Computed values

Q: What does PBEsol give for orthorhombic IrGe(001) (Pnma) (slab thickness = 12.5 Å) (remark: doubtful: the average over energy may be far from the value at the Fermi level itself, and can even change the other way)?
A: The average DOS within approximately ±0.2 eV of the Fermi level is 0.414 states/eV per atom.

Task: estimate the PBEsol result for a Va_Ge⁰ center (next to 3 Ge and 1 Si) in trigonal Ge2SiC (P3m1) (supercell size: 32 atoms).
Answer: average DOS within approximately ±0.4 eV of the Fermi level 0.158 states/eV per atom

Task: estimate the optB86b-vdW result for a Ge_i⁰ center in trigonal ordered Sn0.25Ge0.75 (P3m1) (tin-rich, 36 atoms/cell) (remark: doubtful: it includes the strain energy of another functional's geometry).
Answer: defect formation energy 0.57 eV

Q: What does RPBE give for monoclinic Nb2CN (C2/m) (remark: doubtful: it includes the strain energy of another functional's geometry)?
A: The E_form is -0.85 eV/atom.

Task: estimate the PBEsol result for monoclinic MgNiTe4(001) (P21/c) (slab thickness = 13.4 Å).
Answer: average DOS within approximately ±0.2 eV of the Fermi level 0.456 states/eV per atom

Q: What does PBE+D3(BJ) give for a sheet of SbVSe4 (P2/m) (2 layers)?
A: The vacuum work function is 5.31 eV.

Q: What does MS2 give for a Va_O⁰ center (next to 3 Sn) in orthorhombic ordered Sn0.75Si0.25O2 (Cmmm) (24 atoms per supercell, pure elements as reference) (remark: doubtful: it includes the strain energy of another functional's geometry)?
A: The defect formation energy is 4.44 eV.

Q: What does GLLB-SC give for orthorhombic ordered MoSe0.5Te1.5 (Pmm2) (remark: doubtful)?
A: The mh* (harmonic average over directions) is 0.832 m₀.

Experiment gives Ti (phase not stated) a mean surface energy of 1.69 J/m² (at the melting point).
Q: What does PBE give for omega-phase Ti(11-20) (slab thickness = 11.3 Å) (remark: doubtful: it includes the strain energy of another functional's geometry)?
A: The surface energy per unit area is 2.07 J/m^2.

Q: What does optB86b-vdW give for tetragonal Ta4C5(001) (I4/m) (slab thickness = 8.8 Å)?
A: The calculated band-gap energy is 0.00 eV.

Q: What does PET-OMAD-S (machine-learned potential) give for a B_i⁰ center in cubic WAl12 (Im-3) (aluminum-rich, 26 atoms/cell)?
A: The defect formation energy is 0.84 eV.

Task: estimate the LDA result for orthorhombic Ga3P2As(010) (Imm2) (slab thickness = 5.8 Å).
Answer: CBM depth below vacuum 5.23 eV